DFT results

Within HSE06, C_Si-N_Si in diamond cubic silicon (space group #227) (charge 0, spin 1/2, about C3v symmetry, nucleus: Si with 4 Si at 2.35 to 2.36 Å, 5.54 Å from the atom with the most spin, mean of 3 alike) (remark: sensitive to the k-mesh; rough, as it's sensitive to the k-mesh; the isotropic part lacks core polarization) is found to have a principal ²⁹Si hyperfine value (smallest in size) of -4.96 MHz, a principal ²⁹Si hyperfine value (middle in size) of -5.40 MHz and a principal ²⁹Si hyperfine value (largest in size) of -10.9 MHz.